DFT results

When ordered Mg<sub>0.25</sub>Cd<sub>0.25</sub>Zn<sub>0.5</sub>O (Amm2) (under biaxial strain of +1.2% in the (001) plane) is calculated with MS2, the harmonic average of the effective mass of holes over crystal directions is 0.502 mₑ. When ordered Zn<sub>0.5</sub>Cd<sub>0.5</sub>Se<sub>0.25</sub>Te<sub>0.75</sub> (C2) is calculated with optB86b-vdW, the harmonic average of the effective mass of holes over crystal directions is 0.159 mₑ.